Simulation summary

| formula | case | method | largest C-N bond length inside the adsorbate [Å] |
|---|---|---|---|
| Al(iPr-amd)(CH3) adsorbed on Al/Cu-terminated θ-CuAl2(101) | iPr-amd: N,N'-diisopropylacetamidinate | rev-vdW-DF2 | 1.51 |
| Al(CH3CH(CH2)CH3)(iPr-amd) adsorbed on Al-terminated Ni2Al3(10-11) | iPr-amd: N,N'-diisopropylacetamidinate | rev-vdW-DF2 | 1.57 |